Calculated properties

Formula; Case; Functional; Remark; Activation barrier from the adsorbed reactant [eV]; Energy of the transition state relative to the gas-phase reactant [eV]
BH2Cl(a) → BH2(a) + Cl(a) on the Rh(100) facet; -; RPBE//rev-vdW-DF2; -; 0.03; -1.26
reaction Ir(C2H4)2(acac)* → Ir(CH3C(O)CHC(CH2)O)(C2H4)2* + H* on Ir(100); acac: acetylacetonate; RPBE//rev-vdW-DF2; it probably has a faster way to split; 0.74; 0.07